Calculated properties

formula, symmetry, case, theory, softest optical mode frequency at q = 0 (negative if unstable) [cm-1]
RuBaAs, P4/nmm, -2% biaxial strain in the (001) plane, PET-OMat-S (machine-learned potential), 60.90
SnHfScN, P-6m2, -, SevenNet-0 (machine-learned potential), 41.97
CrNb5, Cmmm, at 5 GPa, DFT-PBEsol, 128.3
RuO2, P42/mnm, "-2.25% biaxial strain in the (001) plane, other dimensions held", GFN1-xTB (tight binding), 152.0